Task: estimate the DFT-r2SCAN result for a Ga atom (bonded to 4 O; 3.05 Å from the defect) at interstitial H (charge +1; as a hydroxyl; nearest metals In at 2.4 Å, In at 2.6 Å, Ga at 2.9 Å, Ga at 3.0 Å and Zn at 3.2 Å) in underdense amorphous InGaZnO4 of density 5.24 g/cm³ (remark: such values missed their lab check; a learned potential made the glass).
Answer: ⁷¹Ga quadrupole coupling constant (C_Q) 11.7 MHz and quadrupolar asymmetry parameter ηQ 0.53